Simulation summary

CH2CC* dissociation to CHCC* + H* on the HfN(100) surface exposing both Hf and N by harmonic transition-state theory on rev-vdW-DF2 (remark: this method missed its lab check on barriers) -> log10 k_f(200 °C) in s⁻¹ 0.8, log10 k_f(300 °C) in s⁻¹ 3.0, log10 k_f(400 °C) in s⁻¹ 4.5, base-10 logarithm of the per-site reverse rate constant in s⁻¹ at 300 °C and unit coverages 5.4
β-Si3N4 (space group P63/m), Mg on Si's site next to Si on N's site, charge -2, spin 1/2, on the N site with 3 Si at a mean 1.74 Å, about Cs symmetry, nucleus: Mg with 4 N at 1.89 to 2.29 Å and 1 Si at 2.46 Å, part of the defect, 2.46 Å from the atom with the most spin by hybrid DFT (HSE06) (remark: the isotropic part lacks core polarization) -> ²⁵Mg A-tensor eigenvalue closest to zero -6.03 MHz, ²⁵Mg principal hyperfine coupling constant of intermediate magnitude -6.10 MHz, principal value of A(²⁵Mg) with the greatest magnitude -13.7 MHz
trivanadium silicide (space group Pm-3n, no. 223), random vacancies on the V sublattice, defect site fraction 6.2/100 overall, 8% on V sites, spin-polarized with FM initial guess by LDA on PBEsol geometries -> density of states at the Fermi level 1.1 states/(eV atom)
α-Al2O3 (space group R-3c), Ir on Al's site, charge +1, spin 1/2, about C3 symmetry, nucleus: Al with 6 O at 1.84 to 1.99 Å, 3.57 Å from the atom with the most spin, mean of 3 alike by r2SCAN on HSE06 geometries -> quadrupole coupling constant C_Q(²⁷Al) 2.61 MHz, Voronoi atomic spin population ρ 0.002 electrons